DFT (PBEsol) gives neptunium telluride (NpTe2) (P4/nmm, tetragonal) a density of states within about 0.2 eV of the Fermi energy of 2.557 states/eV per atom, a spin polarization P close to the Fermi level of 92.98 % and a largest atomic spin magnetic moment of 3.893 μ_B.
rev-vdW-DF2 predicts that gold ruthenium bromide (Au2RuBr6) (R-3, rhombohedral) (remark: without LO-TO splitting) has a highest-frequency Γ mode without LO–TO splitting of 230 cm-1.
DFT (PBEsol) predicts that S1 Sb2 Sr4 (I4/mmm, tetragonal) has a bulk modulus B_0 of 36 GPa.
r²SCAN+D3(BJ) predicts that Bi2Sb2STe5 (R3m) (+2% uniaxial strain along [11-20]) has a m_e* of 0.22 mₑ.